According to r²SCAN, HoMn₂ [#227] has an imaginary part of the interband dielectric function at 3 eV of 11 and an imaginary part of the interband dielectric function at 5 eV of 6.5.

At the r²SCAN level, Hf4MnRu3 [Pmmm] shows a formation energy of -0.6 eV/atom.

According to r²SCAN+rVV10, Y₂SnTe [#123] has a minimum Y–Sn interatomic distance of 3.08 Å and a minimum Y–Te interatomic distance of 3.08 Å.

At the r²SCAN+rVV10 level, Cs₄Ta₂S₁₁ [#29] shows an effective electron mass in the c direction of 1.4 m0, an electron effective mass along the b axis of 3.4 m0 and an electron effective mass along a of 6.1 m0.

According to r²SCAN+U, LiFeP2O7 [C2] has a formation energy of -2.4 eV/atom.

At the r²SCAN+U level, RbCrV₂O₇ [#13] shows a B/G of 1.61, a longitudinal acoustic velocity of 5.51 km/s, a shear-wave speed cs of 3.21 km/s, an average speed of sound of 3.56 km/s, a Debye characteristic temperature of 457 K and a κph,min of 1.2 W/mK.

According to r²SCAN, YMg₄Zn [#51] has a stiffness matrix element C44 of 37.6 GPa, a stiffness matrix element C55 of 27.4 GPa and a stiffness matrix element C66 of 56.9 GPa.

At the r²SCAN level, V₂Pd₉Sb [#123] shows a modulus of the V atomic spin moment with SO coupling of 1.85 Bohr magnetons.

According to r²SCAN+rVV10, C₆H₁₀Cl₂N₂O [#2] has a B/G of 2.57, a longitudinal acoustic velocity of 4.19 km/s, a shear-wave speed cs of 2.12 km/s, an average speed of sound of 2.37 km/s, a Debye characteristic temperature of 331 K and a κph,min of 1.0 W/mK.

According to r²SCAN, BaCm₂Si₂S₈ [#9] has a Ba-site Vzz of 5.96 ×10²¹ V/m², an EFG asymmetry (Ba) of 0.45, a magnitude of the Ba quadrupole coupling constant of 34.0 MHz and a highest pure quadrupole resonance frequency of barium of 17.6 MHz.

According to r²SCAN, Na₃Ca₃IO₈ [#166] has an energy spacing of the two uppermost valence bands of 0.00 eV.

According to r²SCAN, hexagonal MoP has a DOS at EF of 0.37 per eV per atom.